{"compound": "amorphous oxide with a metal composition of In:Ga:Zn = 1:3:6", "system": "O atom (bonded to 2 Ga and 2 Zn; to 2 Ga and 1 Zn without the defect; 3.01 Å from the defect) at an O vacancy (charge 0; the missing O was bonded to 1 Ga and 2 Zn; nearest metals Ga at 1.5 Å, Zn at 1.6 Å, Zn at 2.6 Å, Ga at 2.9 Å and Zn at 3.7 Å)", "method": "r2SCAN", "remark": "such values missed their lab check; a learned potential made the glass; includes a lasting rearrangement of the glass", "NQCC C_Q for ¹⁷O [MHz]": 1.97, "EFG asymmetry parameter η": 0.71}
{"compound": "oxygen vacancy with incorporated fluorine near the interface between amorphous HfO2 and the amorphous InGaZnO4 beneath it", "system": "at a depth of 0.0 Å in amorphous HfO2 from interface 1", "method": "r2SCAN", "remark": "one site in one model; includes a wider rearrangement of the stack; a lower structure may be missing; not checked against measurements", "energy released on binding a free F atom, with the Fermi level at the valence-band maximum of amorphous InGaZnO4 [eV]": 2.99, "dissociation energy for release of a free F atom, E_F at midgap of a-InGaZnO4 [eV]": 3.75, "fluorine binding energy (positive when bound, relative to the free atom) for E_F at the bottom of the conduction band of amorphous InGaZnO4 [eV]": 4.50}
{"compound": "4H-SiC", "system": "barium substitutional on carbon (Ba_C), at the 2b Wyckoff position with 4 Si nearest neighbours, average distance 1.88 Å", "method": "DD-RSH-CAM", "remark": "an unsure finite-size correction; a charge may not be stable", "(+4/+5) transition level above the valence band [eV]": 0.64, "(+4/+5) transition level below the conduction band [eV]": 2.69}
{"compound": "cubic BAs", "system": "nitrogen substitutional on arsenic (N_As)", "method": "r2SCAN", "Bader charge on N for defect charge state q = 0 [e]": -2.00, "Bader charge on N for defect charge state q = -1 [e]": -2.19}